## Al5CoNi4 (space group P4/mmm, no. 123)
PBEsol+DMFT results
largest lasting moment of a d shell in the paramagnet: 0.207 μB
largest instantaneous moment of a d shell: 1.312 μB
mass enhancement of the quasiparticles: 1.220

## Mn6S4SeTe (space group Cm, no. 8), +1.5% [001] uniaxial strain
PBEsol+DMFT results
remark: not the ground state
largest lasting moment of a d shell in the paramagnet: 4.827 μB
largest instantaneous moment of a d shell: 4.845 μB

## Al4FeSc2Ge2 (space group I4/mmm, no. 139)
PBEsol+DMFT results
largest lasting moment of a d shell in the paramagnet: 0.180 μB
largest instantaneous moment of a d shell: 1.600 μB
mass enhancement of the quasiparticles: 1.107

## Mn5CuGe2 (space group Amm2)
PBEsol+DMFT results
largest lasting moment of a d shell in the paramagnet: 3.245 μB
largest instantaneous moment of a d shell: 3.470 μB